At the r2SCAN level, NaGeAs (P63mc) shows a bulk modulus of 39 GPa. At the r2SCAN level, SrMg9Cu3 (C2/m) shows a volume of 20.7 Å³ per atom. At the r2SCAN level, RbPbAsO4 (P21/m) shows a formation energy of -1.62 eV per atom. According to r2SCAN+rVV10, Y2BiO2 (I4/mmm) has a density of 6.98 g/cm³, an energy above competing phases of -71 meV/atom, a cohesive energy of 6.38 eV/atom and a states at Fermi level of 0.12 per eV per atom. According to r2SCAN+rVV10, the (100) facet of L21 AlNbRu2 has a surface energy of 3.48 J/m². According to r2SCAN+U, NiLiBO3 (P-6, hexagonal) has a formation energy of -2.13 eV per atom. According to LDA, the magnesium zirconium nitride MgZrN2 (I41/amd, tetragonal) has a calculated band gap of 0.45 eV. At the r2SCAN level, the (100) facet of Cd8Cu16GeSi7Se24S8 (Cm, monoclinic) (remark: may be polar) shows a surface energy of 0.50 J/m². At the r2SCAN+rVV10 level, Ba3IrC3N3 (P63/m, hexagonal) shows a formation energy of -0.80 eV per atom. At the r2SCAN+rVV10 level, Na3OBr (Pm-3m, cubic) shows a formation energy of -1.57 eV per atom. At the r2SCAN level, Na2Te4O9 (P-1, triclinic) shows a bulk modulus of 31 GPa. According to r2SCAN, OsCu63 (Fm-3m) has a volume of 11.5 Å³ per atom.